First-principles data

Within harmonic transition-state theory on rev-vdW-DF2, the reaction Mo((CH3)3CN)2(N(CH3)2)2* → Mo((CH3)3CN)2(N(CH3)2)* + N(CH3)2* on Mo(110) (remark: this method missed its lab check on barriers) is found to have a log10 of the rate constant of the forward reaction in s⁻¹ at 200 °C of 5.7, a log10 of the rate constant of the forward reaction in s⁻¹ at 300 °C of 7.1, a log10 of the rate constant of the forward reaction in s⁻¹ at 400 °C of 8.0, a log10(k_rev/s⁻¹) at 300 °C, per site at unit coverages of -3.4 and a log10 γ at 300 °C, γ = reaction probability per gas-surface collision of 0.0.
the gas-phase reaction HfCl3(NHiPr) → HfHCl3 + HN=CMe2 was studied in PBE0-D3(BJ) (remark: not checked against measurements; the saddle lies below the separated products), where its single-step barrier height in enthalpy at 298 K equals 152.6 kJ mol⁻¹ and its ΔS^‡ for one step at 298 K, 1 bar equals -9 J/(mol K).
Within r²SCAN+rVV10, a C atom (bonded to 2 H, O and C; one of 3 alike) of gaseous triethoxyarsine (As(OEt)3) (isolated molecule) is found to have a smallest bond length d(C–H) of 1.09 angstrom, a maximum C–H bond length of 1.10 angstrom, a bond distance R(C–O) of 1.43 angstrom and an internuclear distance of the carbon-carbon bond of 1.51 angstrom.
An O atom (bonded to 3 In and 1 Ga; to 2 In and 1 Ga without the defect; 2.58 Å from the defect) at an O vacancy holding one H (charge +1; as H on metal; the missing O was bonded to 2 Ga and 1 Zn; nearest metals Ga at 1.8 Å, Ga at 2.0 Å, Zn at 2.7 Å, Zn at 2.9 Å and Zn at 3.2 Å) in a-InGaZnO4 (cooling rate 3 K/ps) was studied in r2SCAN (remark: such values missed their lab check; a learned potential made the glass), where its ¹⁷O quadrupolar coupling constant C_Q equals 3.33 MHz and its electric-field-gradient (EFG) asymmetry η equals 0.77.
the gas-phase dissociation PbMe⁺ → Pb + CH3⁺ was studied in ωB97M-V//ωB97X-D3(BJ) (remark: not checked against measurements; an atom's spin-orbit lowering may be too small), where its D(0 K) equals 4.62 eV.
a free-standing (001) film of 6 cation layers cut from monoclinic (P21/c) ZrO2 (with 2 HF taken up on each face per 27 Å² cell) was studied in r²SCAN+rVV10 (remark: not checked against measurements), where its mean Bader charge of the cations in cation layer 1, counted inward from the surface and averaged over the two faces equals 2.73 e, its mean Bader charge of the cations in cation layer 2, counted inward from the surface and averaged over the two faces equals 2.67 e and its mean Bader charge of the cations in cation layer 3, counted inward from the surface and averaged over the two faces equals 2.67 e.
isolated Li atom on defective free-standing ML InSe (one V_Se, upper face) was studied in rev-vdW-DF2 on r²SCAN+rVV10 geometries (remark: not checked against measurements), where its penetration barrier from above, relative to the landing site equals 1.10 eV and its bottom-to-top penetration barrier (E_b) from the as-landed adsorbed state equals 1.18 eV.
the protolytic elimination of CH4 from Zn(CH3)2 + HI to form Zn(CH3)I in the gas phase was studied in transition-state theory with Eckart tunneling on PBE0-D3(BJ)//ωB97X-D3(BJ) (remark: the same calculation in ωB97M-V missed its lab check on rates), where its log10 k_HPL at 100 °C (k in cm³/molecule/s) equals -14.9, its log10 k_HPL at 200 °C (k in cm³/molecule/s) equals -14.4, its log10 k_HPL at 300 °C (k in cm³/molecule/s) equals -14.1 and its log10 k_HPL at 400 °C (k in cm³/molecule/s) equals -13.8.
The etch step HCl(g) → Cl (on 1 In) + H (on 1 O) (HCl splitting its H-Cl bond, starting over In and O) on hydroxylated bixbyite In2O3(111), with 3.4 bridging OH per nm² (1.78 nm² cell) was studied in r²SCAN+rVV10, where its slab valence band maximum (VBM) including surface states, relative to vacuum, before reaction equals -5.78 eV, its vacuum-aligned LUMO level of the starting slab equals -4.04 eV and its Δμ_z per cell (surface with adsorbed products − initial surface, z pointing out of the surface) equals -0.36 e Å.
the gas-phase reaction Ta(NEtMe)5 + HF → TaF(NEtMe)4 + HNEtMe was studied in r²SCAN-D4//PBE0-D3(BJ) (remark: not checked against measurements; the reactants first form a complex; the barrier from the reactants' complex may be much higher), where its apparent enthalpy barrier of the single step at 298 K, relative to infinitely separated reactants equals -32.5 kJ mol⁻¹.
Within one-shot HSE06 on r²SCAN+rVV10 orbitals and geometries, an unsupported (001) thin film of brookite-phase TiO2 with 6 cation layers (indexed on a 9.2 × 5.4 × 5.1 Å cell, with 2 NH3 taken up on each face per 50 Å² cell) (remark: not checked against measurements; sensitive to the arrangement of H; the k-mesh can miss a band edge) is found to have an ionization energy averaged over both surfaces of 6.87 eV.
the gas-phase dissociation GeCl3(NHtBu)⁻ → GeCl2(NHtBu) + Cl⁻ was studied in ωB97M-V//ωB97X-D3(BJ) (remark: not checked against measurements), where its D(0 K) equals 1.65 eV.
the gas-phase dissociative electron attachment e⁻ + CuCp(PMe3) → Cu(PMe3) + Cp⁻ was studied in ωB97M-V//ωB97X-D3(BJ) (remark: not checked against measurements), where its thermochemical threshold E_th(0 K) equals 1.94 eV.
Within r²SCAN+rVV10, Mg-Si co-doped wurtzite AlN with 4.17% Mg and 4.17% Si on the cation sites (stress-free, one quasi-random Al44Mg2Si2N48 cell) is found to have a Q_Bader(Al), mean of 2.50 e, a Q_Bader(Mg), mean of 1.69 e, a Q_Bader(Si), mean of 3.15 e and a Q_Bader(N), mean of -2.49 e.
A Zn atom (bonded to 4 O; 2.25 Å from the defect) at interstitial H (charge -1; as a hydroxyl; nearest metals Zn at 2.2 Å, Ga at 2.3 Å, Zn at 2.5 Å, Zn at 2.6 Å and Zn at 2.7 Å) in amorphous ternary oxide containing gallium and zinc in a mole ratio of 1 to 5 was studied in r2SCAN (remark: such values missed their lab check; a learned potential made the glass; metals trap two of the electrons, and in HSE06 such forms are almost never as stable as charge +1; includes a lasting rearrangement of the glass), where its ⁶⁷Zn quadrupole coupling constant (C_Q) equals -13.2 MHz and its electric-field-gradient (EFG) asymmetry η equals 0.86.
the clean Cu(110) surface after uptake of 8.4 I atoms/nm² (0.72 nm² cell) was studied in RPBE//r²SCAN+rVV10 (remark: a rebuilt layer, which a real surface needn't reach; r2SCAN+rVV10 missed its lab check on level shifts), where its work function (WF) equals 4.92 eV and its shift in work function (ΔΦ) caused by the surface modification equals 0.62 eV.
Within collision-limit rate theory on PBE0-D3(BJ)//ωB97X-D3(BJ), the ligand redistribution Al(CH3)2Cl(g) + AlH3(g) → AlH(CH3)Cl(g) + AlH2(CH3)(g) (remark: not checked against measurements; no saddle was found, and the real rate may be far lower; the pair may be trapped as a complex) is found to have a log10 rate constant (upper bound, cm3 molecule-1 s-1, 100 °C, high-P limit) of -9.4, a log10 rate constant (upper bound, cm3 molecule-1 s-1, 200 °C, high-P limit) of -9.4, a log10 rate constant (upper bound, cm3 molecule-1 s-1, 300 °C, high-P limit) of -9.3 and a log10 rate constant (upper bound, cm3 molecule-1 s-1, 400 °C, high-P limit) of -9.3.
Within PBE0-D3(BJ)/SMD//B3LYP-D4 with no outer waters and a literature proton hydration energy, the aqueous equilibrium [Bi(C2H3N3)(H2O)7]³⁺ ⇌ [Bi(C2H3N3)(OH)(H2O)4]²⁺ + 2 H2O + H⁺ (ligand, in any protonation state: 1,2,4-triazole) (remark: the same calculation in ωB97M-V/SMD missed its lab check; the method's mean absolute error on like measurements is 4.1 log units) is found to have an acid ionization constant (pK_a) at 25 °C of -0.6.
Within PBEsol ΔSCF on r²SCAN+rVV10 geometries, a surface Ta atom (bonded to 5 N, and to N of the adsorbate; 0.5 Å below the adsorbate-free surface's top heavy atom; one of 2 alike) beside intact adsorbed NH2 on distorted, bare (100) slab of cubic TaN (coverage 0.65 per nm²) (remark: its lab check passed, but had no case like this; the thin slab distorts; the surface is metastable, as it has a lower form; the slab is probably too thin, so it may be 0.4 eV off; its calibration, in a metal, may not carry over) is found to have a BE(Ta 4f7/2) relative to the Fermi edge with single-line experimental calibration of 23.61 eV.
A surface Co atom (bonded to 9 Co, and to Cl of the adsorbate; 0.1 Å above the adsorbate-free surface's top heavy atom; one of 5 alike) beside reacted SiCl4 (split into Cl2Si (on Co) and 2 × Cl (on Co)) on adsorbate-free Co (0001) facet (coverage 1.19 per nm²) was studied in PBEsol ΔSCF on r²SCAN+rVV10 geometries (remark: its lab check passed, but had no case like this; other products may be lower; about the mean of a spin-split line), where its Co 2p3/2 BE shift from the substrate signal equals -0.21 eV.
Within DD-r²SCAN, lead substituting for silicon in beta-trisilicon tetranitride (in its lowest form at each charge) (remark: not checked against measurements) is found to have a transition level ε(−2/0) measured from the VBM of 3.77 eV, a pressure coefficient of ε(0/-2) − E_V of -8 meV/GPa and a d(E_C − E_T)/dp, 0/-2 level of 22 meV/GPa.
Within ωB97M-V//ωB97X-D3(BJ), the gas-phase dissociation TaCl4(StBu)⁺ → TaCl3(StBu) + Cl⁺ (remark: not checked against measurements) is found to have a D(0 K) of 7.86 eV.
Within HISS, N_O in amorphous In-Ga-Zn-O (In:Ga:Zn = 1:2:1) (mean over sites) (remark: a learned potential made the glass; not checked against measurements, and a related check on crystals missed; a single hole may be bound too weakly) is found to have an effective correlation energy U of 0.39 eV.
Within r²SCAN+rVV10, POCl3 adsorbed on hydroxylated α-Al2O3(0001), with 15.3 bridging OH per nm² (coverage 0.73 per nm², intact) is found to have a deformation energy of the surface of 0.05 eV, an adsorbate strain energy (distortion/interaction analysis) of 0.01 eV, an adsorbate-surface interaction energy E_int at the adsorbed geometry of -0.63 eV, a nonlocal correlation contribution to the adsorption energy (dispersion) of -0.30 eV, a change in vibrational zero-point energy (ZPE) due to adsorption of 0.02 eV and a largest harmonic wavenumber of the adsorbed species of 1292 cm⁻¹.
The reaction Zr* + 4 F* + 4 SiCl4(g) → Zr vacancy + ZrCl4(g) + 4 SiFCl3(g) at a top Zr atom (originally bonded to 6 F) on ZrF4 in amorphous form (1.39 nm² cell) was studied in rev-vdW-DF2//r²SCAN+rVV10 (remark: r2SCAN+rVV10 missed its lab check on which materials etch; one site of one small amorphous model), where its overall reaction energy, normalised to the number of atoms removed equals 1.36 eV.
the gas-phase reaction SiMe3(SiH3) → SiMe3 + SiH3 was studied in a collision-limit estimate on PBE0-D3(BJ) (remark: not checked against measurements), where its log₁₀ of the upper-bound high-pressure-limit rate coefficient in s⁻¹ at 200 °C equals -16.5, its log₁₀ of the upper-bound high-pressure-limit rate coefficient in s⁻¹ at 300 °C equals -10.5 and its log₁₀ of the upper-bound high-pressure-limit rate coefficient in s⁻¹ at 400 °C equals -6.2.
the gas-phase reaction Rh(acac)3 + H2O → Rh(OH)(acac)2 + Hacac (acac: acetylacetonato) was studied in ωB97M(2)//PBE0-D3(BJ) (remark: not checked against measurements; the saddle lies below the separated products; a lower saddle may have been missed; the barrier from the reactants' complex may be much higher), where its apparent enthalpy barrier of the single step at 298 K, relative to infinitely separated reactants equals 107.6 kJ mol⁻¹.
a cluster of 6 tungsten atoms on a bare (10-10)-oriented wurtzite ZnO substrate (lowest form found, unreacted with the surface) was studied in HSE06+D3(BJ)//r²SCAN+rVV10 (remark: the same calculation in r2SCAN+rVV10 missed its lab check; a larger cell may hold a lower, longer shape; rests on an intact structure that is metastable against reacting with the surface; the program warned about an electronic state), where its E_b = [n E_adatom/slab − E_cluster/slab − (n − 1) E_slab]/n equals 2.65 eV, its E_b/n relative to isolated gas-phase atoms (positive = bound) equals 5.39 eV and its splitting energy into 4-atom + 2-atom adsorbed clusters equals 4.26 eV.
Within rev-vdW-DF2//r²SCAN+rVV10, the reaction Sn(acac)3* + F* + Hacac(g) → Sn(acac)4* + HF(g) at a top Sn atom (originally bonded to 5 O and 1 F) on fluorinated rutile SnO2(110) slab with 9.3 surface F per nm² (1.29 nm² cell) (remark: not checked against measurements; a state may be metastable; crowded by its periodic images; sensitive to the slab's thickness) is found to have an energy of reaction for ligand uptake of 0.96 eV.
Within ωB97M-V/SMD//B3LYP-D4, the fourth transition state in the aqueous cleavage of the Si-Ge bond of SiH2(GeH3)-GeH3 (a cluster model of SiGe) by HF2⁻ (3 further explicit waters, etchant at 1 mol/L, associative path; at this point: 2 H transfers) is found to have a charge of the central Si in Knizia's intrinsic atomic orbital scheme of 1.01 e and an IAO charge on the leaving Ge of -0.29 e.
B interstitial at the (111) intrinsic stacking fault in metallic rhodium (Rh) in Fm-3m was studied in r2SCAN (remark: not checked against measurements), where its segregation energy at the lowest-energy site in the fault (negative = bound) equals 0.235 eV and its segregation energy at the lowest-energy site near the fault (negative = bound) equals 0.023 eV.
Within r²SCAN+rVV10, the etch step (*O)SiF3 + H2O(g) → *OH + SiF3(OH)(g) (H2O breaking the last Si-O back bond; once the site has reacted with 1 HF) on amorphous SiO2 slab carrying 4.1 F atoms per nm² of surface (at the Si that starts bonded to F at 1.56, F at 1.57, F at 1.57 and O at 1.61 Å, whose 1.61 Å bond breaks, 1.45 nm² cell) (remark: one edge is a state of the slab's back; one patch of a glass that a learned potential made; one site of one small amorphous model; the surface is metastable, as it has a lower form) is found to have a slab valence band maximum (VBM) including surface states, relative to vacuum, before reaction of -8.87 eV, a vacuum-aligned LUMO level of the starting slab of -2.41 eV and a top of the slab's occupied states relative to vacuum at the end of the step, with any evolved gas removed of -8.37 eV.